Calculated properties

We ran HSE06 on B on Si's site in 4H-SiC (P63mc) (4H polytype, charge 0, spin 1/2, on the hexagonal site of Si, about Cs symmetry, nucleus: C with 3 Si at 1.86 Å, with the most spin) and found that its isotropic ¹³C hyperfine coupling constant is 80.2 MHz, its dipolar part of the ¹³C hyperfine interaction, (A∥ − A_iso)/2 is 52.0 MHz, its spin density integrated over the atom's Voronoi cell is 0.580 electrons, its s contribution to the site's PAW-sphere spin magnetisation is 0.021 electrons and its PAW-sphere p spin population of the atom is 0.295 electrons.